First-principles data

Calculations on monoclinic Ag<sub>3</sub>Al<sub>2</sub>GaO<sub>6</sub> (No. 12) with vdW-DF2 yield a formation energy referenced to the R-3m phases of AgAlO<sub>2</sub> and AgGaO<sub>2</sub> of 3.986 meV per atom.